silicon dangling-bond defect with one germanium, one oxygen and one silicon neighbor close to the interface of SiO$_{2}$ on Si$_{0.5}$Ge$_{0.5}$(001) strained to the silicon lattice constant, 0.7 Å into the Si0.5Ge0.5 from interface 2, total charge 0, reaction: Si• + H2O → Si-OH + H | HISS + transition-state theory with a kT/h prefactor (remark: one path at one site in one model; the released atom ends up bonded, not free; not checked against measurements) | zero-point-corrected log10 of the reverse reaction rate in s⁻¹ at 125 °C -1.2 | zero-point-corrected log10 of the reverse reaction rate in s⁻¹ at 400 °C 4.8